Simulation summary

| compound | symmetry | theory | electron effective mass [m_e] |
|---|---|---|---|
| W3MoO8 | Pm-3m | HSE06 hybrid DFT | 0.86 |
| K4H4Te3S | P1 | DFT (PBEsol) | 0.18 |
| K2InBiI5Br | P1 | r2SCAN meta-GGA | 0.46 |
| AcSBr | P4/nmm | DFT (PBEsol) | 0.58 |
| LaHBrI | R3m | LAK | 1.28 |
| Cd5PbTe6 | R3 | r2SCAN meta-GGA | 0.15 |
| Mg2PbHgTe4 | P3m1 | r2SCAN meta-GGA | 0.17 |
| Y2MoO6 | I-42m | vdW-DF-cx | 2.61 |
| AgCsSe | P6_3/mmc | BEEF-vdW | 0.07 |
| PdNiMnO6 | P312 | DFT (PBEsol) | 0.99 |
| Be2Ge2P3Sb | C2 | HISS+SOC | 0.33 |
| Sn2GeSiO8 | Cmmm | DFT (PBEsol) | 0.23 |
| ZnLiKO2 | P3m1 | DFT (PBEsol) | 0.31 |
| Bi4SnSe7 | P-3m1 | HLE17 | 0.22 |
| PtSn2Se6 | P-31m | GLLB-SC | 0.50 |
| NbRhPb | F-43m | rSCAN | 0.23 |
| AlZn2KO4 | I-42m | DFT (PBEsol) | 0.28 |
| Zn4SSeTe2 | Amm2 | HSE06 hybrid DFT | 0.16 |
| PbFCl-type LaSeF | P4/nmm | r2SCAN+D3(BJ) | 0.46 |
| KLiSe | Pnma | WC | 0.26 |
| Co4P4SeS3 | R3 | r2SCAN meta-GGA | 3.32 |
| YCoH6 | R-3m | GAM | 0.66 |
| CsK2Br3 | P-3m1 | r2SCAN meta-GGA | 0.39 |
| Ca4NSbTe | Cmcm | r2SCAN meta-GGA | 0.31 |